Calculated properties

formula  space group  system  theory  remark  defect formation energy [eV]
YCo₂Zn  R3m  neutral Zn-on-Co antisite defect (Zn_Co) (site 1 of 2), relative to the pure elements, supercell of 32 atoms  SOGGA  doubtful: it includes the strain energy of another functional's geometry  -0.23
Rb₃BiF₆  R3  neutral vacancy on the Rb sublattice (V_Rb) (site 3 of 3), relative to the pure elements, supercell of 30 atoms  r²SCAN  -  4.79
ScMnFeB2  I-4m2  neutral N interstitial, 25-atom cell, from the pure elements  HSE  doubtful: it includes the strain energy of another functional's geometry  0.48
Li₂HfBr₆  P3̄1m  neutral interstitial F atom (Fᵢ), relative to the pure elements, supercell of 27 atoms  rev-vdW-DF2  -  -1.36
Sc₃InAl₃N₇  Cm  neutral interstitial O atom (Oᵢ), relative to the pure elements, supercell of 42 atoms  r2SCAN+D3(BJ)  -  0.14
SrMg4Zn  Pmma  neutral Zn-on-Mg antisite (next to 2 Zn), 24-atom cell, from the pure elements  rev-vdW-DF2  doubtful: it includes the strain energy of another functional's geometry  -0.01
Ba₂CN₂I₂  C2/m  neutral C-on-I antisite defect (C_I), relative to the pure elements, supercell of 28 atoms  DFT-LDA  doubtful: it includes the strain energy of another functional's geometry  8.72
ordered In₀.₈Al₀.₂P₀.₂Sb₀.₈  Cm  neutral interstitial Cu atom (Cuᵢ), relative to the pure elements, supercell of 30 atoms  r²SCAN  doubtful  1.64